First-principles data

diamond cubic Si [Fd-3m], As on Si's site next to interstitial Si, net spin 1 μB at charge +2 and 0 μB at charge +1, in a metastable form at charge +1 / DD-r2SCAN (remark: one charge is never the lowest (negative U); it has rearranged away from the named sites; the pair isn't bound at some charges; such values missed their lab check) / Franck–Condon shift d_FC in charge state +2, from the geometry of charge state +1 0.28 eV / electron–phonon coupling strength (Huang–Rhys factor) in charge state +2, from the geometry of charge state +1 14 / effective phonon energy ħΩ in charge state +2, along the +2/+1 configuration coordinate 20 meV / Franck–Condon shift d_FC in charge state +1, from the geometry of charge state +2 0.20 eV / electron–phonon coupling strength (Huang–Rhys factor) in charge state +1, from the geometry of charge state +2 13 / effective phonon energy ħΩ in charge state +1, along the +2/+1 configuration coordinate 15 meV